Calculated properties

r2SCAN gives Nb3Co3Ge2Si (P-62m, No. 189) (remark: doubtful: it includes the strain energy of another functional's geometry) a formation energy per atom of -0.45 eV per atom.
PBEsol gives Zr2Ti2CrN5 (zirconium titanium chromium nitride) (Cm, No. 8) (uud state) a length of lattice vector a of 5.321 Å, a b lattice parameter of 3.071 Å, a unit cell dimension c of 12.50 Å, a ρ of 6.574 g/cc and a mean distance to the closest neighbouring atom of 2.138 Å.